Compound & Space group & System & Functional & Remark & Result \\
\hline
Mo3 S6 Se2 Ta1 & Pm & - & PBE+D3(BJ) & - & cell parameter a 5.574 angstrom; length of lattice vector b 3.220 angstrom; c-axis lattice parameter 12.20 angstrom; cell angle beta (conventional cell) 90.21 deg \\
ordered PbS₀.₈Se₀.₂ & C2/m & - & PBE & - & enthalpy of formation -0.5 eV/atom \\
InGaN2 & P3m1 & neutral N vacancy (next to 1 Ga and 3 In), 36-atom cell, from the pure elements & PBEsol & - & formation enthalpy 1.5 eV \\
α-germanium monotelluride (112̄0) & - & film thickness 4.2 Å & PBE & doubtful: it includes the strain energy of another functional's geometry & specific surface energy 0.2 J/m^2 \\
trigonal antimony triiodide & - & two-dimensional crystal, 1 monolayer & rev-vdW-DF2 & - & energy of cleavage 0.2 J/m^2 \\
bcc tungsten (110) & - & film thickness 6.7 Å & PBE & - & DOS within ~0.2 eV of EF 0.880 states/eV per atom \\
Y2Sc3N5 & C2/m & neutral N-on-Sc antisite (site 2 of 2), 30-atom cell, from the pure elements & PBEsol & - & formation enthalpy 8.8 eV \\
CrSBr & Pmmn & sheet, 1 layer & MACE-MPA-0 (machine-learned potential) & doubtful: it includes the strain energy of another functional's geometry & enthalpy of formation -0.8 eV/atom \\
ordered In₀.₆Al₀.₄N & Cm & - & vdW-DF-C09 & - & enthalpy of formation -0.7 eV/atom \\
InGaSe2 & P3m1 & sheet, 1 layer & HSE06@PBE & doubtful & electron affinity 4.0 eV \\
SiGe & P3m1 & neutral Ge vacancy (site 1 of 4), 32-atom cell & PBEsol & - & average outward displacement of the defect's nearest neighbors -0.167 angstrom; greatest distance moved by any host atom 0.322 angstrom \\
tungsten molybdenum silicide (WMo₂Si₆) & C222 & (001) slab, film thickness 6.6 Å & HSE06+D3(BJ) & - & E_vac − EF 4.3 eV \\
titanium tantalum niobium carbide (TiTaNbC₃) & I4mm & - & PBE & doubtful: it includes the strain energy of another functional's geometry & enthalpy of formation -0.8 eV/atom \\
ZrSe₂ (zirconium diselenide) & P6₃/mmc & two-dimensional crystal, 2-layer & PBE+D3(BJ) & - & mean NN distance 2.708 angstrom; distance between the outermost atomic planes 9.785 angstrom; mean interlayer distance 6.399 angstrom \\
ordered Hg₀.₅Zn₀.₅S (112̄0) & P3m1 & film thickness 3.9 Å & AM05 & - & valence band maximum below the vacuum level 6.1 eV \\
C3 Nb1 Si2 (112̄0) & P3m1 & film thickness 7.9 Å & LDA & - & theoretical energy band gap 0.0 eV \\